Calculated properties

optB88-vdW predicts that TaZn7 in Fm-3m, cubic (uniaxial strain ∥ [111]: +1.5%) has a D(E) averaged from about 0.2 eV below to about 0.2 eV above EF of 0.301 states/eV per atom. HSE06 gives YRh2GaPb in P4/nmm, tetragonal (remark: doubtful: it relaxed to a cell whose proportions differ from the given one's by over 8%) a D(E) averaged from about 0.2 eV below to about 0.2 eV above EF of 0.545 states/eV per atom. SOGGA gives NiMoCl6 in R-3, rhombohedral a D(E) averaged from about 0.2 eV below to about 0.2 eV above EF of 0.439 states/eV per atom and a largest single-site spin moment (m_max) of 1.204 μB. r2SCAN predicts that Ga4AsTe3 in Cmmm, orthorhombic has a D(E) averaged from about 0.2 eV below to about 0.2 eV above EF of 0.283 states/eV per atom. LAK predicts that ordered Mg3PdAl0.5Ga0.5 in Pmm2, orthorhombic has a D(E) averaged from about 0.2 eV below to about 0.2 eV above EF of 0.335 states/eV per atom. PBEsol predicts that Ni4CoAl5 in P4/mmm, tetragonal (constrained to the Ni4AgAl5 lattice) has a D(E) averaged from about 0.2 eV below to about 0.2 eV above EF of 0.495 states/eV per atom. PBEsol gives ordered Hf0.5Ti0.5Zr2Sn2 in P4/m, tetragonal a D(E) averaged from about 0.2 eV below to about 0.2 eV above EF of 0.928 states/eV per atom, a modulus of rigidity (Hill average) of 66.95 GPa, a polycrystalline Young's modulus (Hill) of 168.6 GPa, a second-order elastic constant C11 of 198.0 GPa, a second-order elastic constant C12 of 82.20 GPa and a second-order elastic constant C13 of 82.83 GPa. PBEsol gives Zr2Nb2Ge3 in C2/m, monoclinic ((001)-plane biaxial strain: +2.25%) a D(E) averaged from about 0.2 eV below to about 0.2 eV above EF of 0.458 states/eV per atom, a strain-induced change in total energy of 13.54 meV/atom and an average of the two in-plane principal stresses (tension taken as positive) of 5.131 GPa. MN12-SX predicts that Mg3LiCu2 in P4/mmm, tetragonal (constrained to the Mg3LiAg2 lattice) has a D(E) averaged from about 0.2 eV below to about 0.2 eV above EF of 0.297 states/eV per atom. r2SCAN predicts that YFeO3 in R-3c, rhombohedral has a D(E) averaged from about 0.2 eV below to about 0.2 eV above EF of 0.134 states/eV per atom, a spin polarization P close to the Fermi level of -12.05 % and a largest single-site spin moment (m_max) of 4.148 μB. HSE06 gives AlMo5 in Cmmm, orthorhombic (+1.5% equibiaxial strain in (010), other strain components zero) a D(E) averaged from about 0.2 eV below to about 0.2 eV above EF of 0.678 states/eV per atom, a strain-induced change in total energy of 11.64 meV/atom and an average of the two in-plane principal stresses (tension taken as positive) of 7.708 GPa. PBEsol gives B11 TiAu in P4/nmm (-1.5% biaxial strain in the (110) plane) a D(E) averaged from about 0.2 eV below to about 0.2 eV above EF of 0.508 states/eV per atom, a Fermi-surface average of vF of 4.038 10⁵ m/s, a strain-induced change in total energy of 8.439 meV/atom and an average of the two in-plane principal stresses (tension taken as positive) of -5.491 GPa.